W4Te5Se3, two-dimensional structure by PET-OMAD-S+D3(BJ) (machine-learned potential) (remark: doubtful: the cell and its end members may not have kept one structure) → E_mix (reference: WTe2 and WSe2 sheets of the same type) 6.941 meV atom⁻¹